Computed values

With r2SCAN on r2SCAN+rVV10 geometries, we obtain for a surface Ta atom (bonded to 10 Ta, and to N of the adsorbate; 0.3 Å above the adsorbate-free surface's top heavy atom) beside intact adsorbed SiMe3(NMe2) on clean Ta(110) surface (adsorbate coverage of 0.81 per nm²) a ground-state Bader charge of Ta of 0.20 e and a Bader charge on core-ionised Ta, counting the hole's positive charge of -0.48 e.
Calculations on cleavage on the (11-20) plane of TaN in P-62m, hexagonal (ε polymorph, d = 1.58 Å between the separated planes, N outermost on one side, Ta on the other) with PBEsol on rescaled r2SCAN geometries (remark: not checked against measurements; may be of another magnetic state; may depend on the slab's thickness; the clean faces are a reconstruction, which may need heat to form) yield a relaxed W_sep (1×1 cell, total for the two surfaces) of 5.01 J/m².
Calculations on 3MS on a bare Pd(111) slab (undissociated, 0.95 molecules/nm²) with r2SCAN+rVV10 (remark: at best metastable, as a reacted form is lower in r2SCAN+rVV10) yield a surface deformation energy of 0.00 eV, an adsorbate distortion energy of 0.02 eV, an interaction energy between the deformed adsorbate and the deformed surface of -0.74 eV and a nonlocal dispersion contribution to the adsorption energy of -0.41 eV.
Calculations on the reaction Hf(CH3)2(NH3)Cp2* → Hf(CH3)2Cp2* + NH3* on Hf/N-terminated HfN(100) with harmonic transition-state theory on r2SCAN+rVV10//rev-vdW-DF2 (remark: the same calculation in rev-vdW-DF2 missed its lab check on barriers; an adsorbate's ring lies on the surface, and has nearly left its metal; no saddle was found on the path) yield a log10 of the forward rate constant in s⁻¹ at 200 °C of 1.3, a log10 of the forward rate constant in s⁻¹ at 300 °C of 3.7 and a log10 of the forward rate constant in s⁻¹ at 400 °C of 5.3.
With HSE06 on r2SCAN geometries, we obtain for a Zn atom (bonded to 4 O; 3.93 Å from the defect) at interstitial H (charge -1; as a hydroxyl; nearest metals Zn at 2.5 Å, Zn at 2.5 Å, Zn at 2.6 Å, Zn at 2.6 Å and Zn at 2.9 Å) in amorphous Ga-Zn-O with Ga:Zn = 1:5 (remark: such values missed their lab check; a learned potential made the glass; it may ionize in a larger cell; metals trap two of the electrons, and in HSE06 such forms are almost never as stable as charge +1; includes a lasting rearrangement of the glass) a ⁶⁷Zn quadrupolar coupling constant C_Q of -15.4 MHz.
Calculations on CH3CH2OH* dissociating to CH3CHOH* + H* on Ru(0001) at 3.1 Me-amd/nm² (1.59 nm² cell, Me-amd: N,N'-dimethylacetamidinate) with RPBE//rev-vdW-DF2 (remark: the reactant is unbound in this method, so this means little) yield an activation barrier relative to the adsorbed reactant of 1.65 eV.
With DD-PBE0 on HSE06 geometries, we obtain for the Be(Si)-B(Si) associate in 4H-SiC in P63mc, hexagonal (4H polytype, charge 0, spin 1/2, on the hexagonal site of Si and the hexagonal site of Si, about C1 symmetry, nucleus: Si with 4 C at 1.86 to 1.93 Å, 1.86 Å from the atom with the most spin) (remark: the cell is far too small for this state) a net spin within the atom's Voronoi cell of 0.002 electrons.
With PBEsol ΔSCF on r2SCAN geometries, we obtain for the Be(B)-As(B) associate in cubic BAs in F-43m, cubic (charge +1, atom: Be with 4 As at 2.12 to 2.13 Å, part of the defect) (remark: such values missed their lab check, which had only other elements; one k-point can split like atoms by about 0.3 eV) a Be 1s XPS chemical shift vs. Be on the B site (q = -1) of 0.89 eV.
With HSE06 ΔSCF on r2SCAN geometries, we obtain for the Zn(Ga)-In(Ga) associate in GaN (charge -1, atom: N with 2 Ga at 1.89 Å, 1 Zn at 2.00 Å and 1 In at 2.08 Å, 2.0 Å from the defect) (remark: such values missed their lab check) a ΔEB(N 1s) relative to the perfect crystal of -1.05 eV.
With PBEsol, we obtain for the band of the O-H stretch of OH bonded to Si (2 modes per cell) at the reacting site after the step O-MoOCl3* + H → O-MoOCl2* + HCl (earlier: MoOCl4 binds at O-H and loses Cl as HCl) on α-cristobalite SiO2(101) with 4.9 single silanols per nm² (1.6 nm² cell) (remark: the product may have lower forms) a mean length of the bonds involved in the stretch of 0.979 angstrom.
Calculations on the band of the wag of NH2 bonded to Hf and Si (mixed with the twist of NH2 bonded to Hf and Si; the higher in wavenumber of 2 such; one mode per cell) at the reacting site before the step N-HfCl(NH2)2* + NH3 → N-Hf(NH2)3* + HCl (earlier: HfCl4 binds at N-H and loses Cl as HCl, then NH3 replaces the grafted group's Cl with NH2, releasing HCl (twice)) on β-Si3N4(0001) surface terminated with 6.0 NH2 and 6.0 NH per nm² (cell covering 1.5 square nanometres) with r2SCAN+rVV10 (remark: not checked against measurements) yield an IR band intensity per simulation cell (electric field along the surface normal) of 20 km/mol.
Calculations on the reaction Mo((CH3)3CN)2Cl2* → Mo(CH3C(CH2)(CH3)N)((CH3)3CN)Cl2* + H* on Mo(110) precovered with 9.1 CO per nm² (1.75 nm² cell) with RPBE//rev-vdW-DF2 (remark: the surface itself rearranges; the layer rearranges into a higher form than its reference, and a lower one may exist; it may split as it lands; a ligand has nearly left the adsorbed molecule; the reactant is unbound in this method, so this means little) yield an activation barrier relative to the adsorbed reactant of 0.99 eV.